DFT results

Y2CoPt in Pmc21
functional: r²SCAN
d ln μ/d ln V of the magnetic moment μ: 1.35
inverse volume compressibility: 83.0 GPa

Al3 Co4 Hf1 in P4/mmm, No. 123
functional: r²SCAN
d ln μ/d ln V of the magnetic moment μ: 2.34
inverse volume compressibility: 167 GPa